Calculated properties

| formula | space group | method | formation energy [eV per atom] |
|---|---|---|---|
| GaAl2N3 (gallium aluminum nitride) | #36 | r2SCAN | -1.3 |
| B1 O16 P3 Sb4 | #8 | vdW-DF-cx | -1.8 |